DFT results

Task: estimate the HSE result for CsTl3Cd2Ti2O8 (P-4, no. 81).
Answer: median photon energy hν for optical transitions 7.853 eV